Calculated properties

AlB$_3$N$_3$P [#8] was studied in DFT (r2SCAN), where its lattice constant a equals 12.28 Å, its lattice constant b equals 2.791 Å, its lattice constant c equals 4.871 Å, its density equals 2.772 g/cm³, its mean distance to the nearest neighbour equals 1.573 Å and its β of the conventional cell equals 108.1 °.
Within DFT (r2SCAN), Pb$_4$Se$_2$SnTe$_3$ [#160] (-1.5% biaxial strain in the (0001) plane) is found to have a lattice constant a of 4.427 Å, a lattice constant c of 55.89 Å, a density of 7.815 g/cm³, a mean distance to the nearest neighbour of 3.134 Å, a shortest distance from Sn to its first shell of neighbours of 3.146 Å and a longest distance from Sn to its first shell of neighbours of 3.172 Å.
RuTi$_5$ [#65] (+1% uniaxial strain along [100]) was studied in DFT (r2SCAN), where its lattice constant a equals 4.569 Å, its lattice constant b equals 13.90 Å, its lattice constant c equals 3.084 Å, its density equals 5.769 g/cm³, its mean distance to the nearest neighbour equals 2.663 Å and its shortest distance from Ru to its first shell of neighbours equals 2.543 Å.
Within DFT (r2SCAN), N$_6$NbTi$_4$Zr [#156] is found to have a lattice constant a of 3.050 Å, a lattice constant c of 15.06 Å, a density of 6.289 g/cm³ and a mean distance to the nearest neighbour of 2.143 Å.
Within DFT (r2SCAN), barium tin fluoride (BaSnF₆) [R3̄m] ([112̄0] axis strained uniaxially by +2%) is found to have a lattice constant a of 7.515 Å, a lattice constant c of 7.396 Å, a density of 5.028 g/cm³, a mean distance to the nearest neighbour of 2.070 Å, a shortest distance from Sn to its first shell of neighbours of 1.972 Å and a longest distance from Sn to its first shell of neighbours of 1.975 Å.
ordered Ga$_{0.25}$Al$_{0.75}$As$_{0.5}$Sb$_{0.5}$ [#156] was studied in DFT (r2SCAN), where its lattice constant a equals 4.179 Å, its lattice constant c equals 13.79 Å, its density equals 4.331 g/cm³, its mean distance to the nearest neighbour equals 2.522 Å, its shortest distance from Al to its first shell of neighbours equals 2.472 Å and its longest distance from Al to its first shell of neighbours equals 2.669 Å.
In experiments on unstrained AlP (cubic, F-43m), the density is 2.4 g/cm³ (300 K). Within DFT (r2SCAN), wurtzite aluminium phosphide (-1% biaxial strain in the (0001) plane) is found to have a lattice constant a of 3.823 Å, a lattice constant c of 6.376 Å, a density of 2.385 g/cm³, a mean distance to the nearest neighbour of 2.353 Å, a shortest distance from Al to its first shell of neighbours of 2.353 Å and a longest distance from Al to its first shell of neighbours of 2.374 Å.
As measured, Bi2Se3 (tetradymite, R-3m) has a density of 7.51 g/cm³. bismuth(III) selenide (Bi$_2$Se$_3$) [#11] was studied in DFT-PBEsol, where its lattice constant a equals 7.224 Å, its lattice constant b equals 4.120 Å, its lattice constant c equals 10.22 Å, its density equals 7.153 g/cm³, its mean distance to the nearest neighbour equals 2.851 Å and its β of the conventional cell equals 91.03 °.
Within DFT (r2SCAN), InGa2P3 [P3m1] is found to have a lattice constant a of 3.957 Å, a lattice constant c of 9.741 Å, a density of 4.364 g/cm³, a mean distance to the nearest neighbour of 2.386 Å, a shortest distance from Ga to its first shell of neighbours of 2.349 Å and a longest distance from Ga to its first shell of neighbours of 2.406 Å.
As measured, Sc2S3 (Fddd) at ambient pressure has a density of 2.917 g/cm³ (x-ray). scandium sesquisulfide (Sc$_2$S$_3$) [#148] (at 1.5 GPa) was studied in DFT (r2SCAN), where its lattice constant a equals 6.381 Å, its lattice constant c equals 18.11 Å, its density equals 2.904 g/cm³, its mean distance to the nearest neighbour equals 2.534 Å, its shortest distance from S to its first shell of neighbours equals 2.526 Å and its longest distance from S to its first shell of neighbours equals 2.637 Å.
ZnSiN2 [P3m1] (+1.5% uniaxial strain along [11-20]) was studied in DFT (r2SCAN), where its lattice constant a equals 3.044 Å, its lattice constant c equals 5.210 Å, its density equals 4.777 g/cm³, its mean distance to the nearest neighbour equals 1.776 Å, its shortest distance from Si to its first shell of neighbours equals 1.646 Å and its longest distance from Si to its first shell of neighbours equals 1.646 Å.
Pt5Au4 [I4/mmm] was studied in DFT (r2SCAN), where its lattice constant a equals 8.572 Å, its lattice constant c equals 3.970 Å, its density equals 20.07 g/cm³, its mean distance to the nearest neighbour equals 2.820 Å and its mean distance from Pt to its 12 nearest neighbours equals 2.834 Å.